DFT results

Q: What does HSE06 give for InAlTe$_3$ [Cc]?
A: The calculated bandgap is 1.8 eV.

Q: What does r2SCAN+rVV10 give for K$_2$TcCl$_6$ (potassium hexachlorotechnetate) [Fm$\bar{3}$m]?
A: The mean atomic volume is 25 A^3/atom.